DFT results

Ag₃CuPd₂Sn₂ (space group Amm2)
functional: DFT-LDA
density of electronic states g(E) within roughly 0.2 eV on either side of the Fermi level: 0.356 states/eV per atom

BaSrZn (space group P4/mmm), on the lattice of BaCaZn
functional: r2SCAN+SOC
density of electronic states g(E) within roughly 0.2 eV on either side of the Fermi level: 0.862 states/eV per atom